Calculated properties

formula	case	functional	remark	interaction energy at a separation of 1.6 Å [eV]	interaction energy at a separation of 1.8 Å [eV]	interaction energy at a separation of 2 Å [eV]	interaction energy at a separation of 2.2 Å [eV]
an isolated pair of neutral S and Tl atoms	lowest electronic state found, relative to the separate atoms	scalar-relativistic Hartree-Fock	not checked against measurements; lacks spin-orbit coupling, which matters here	11.16	3.450	0.207	-0.988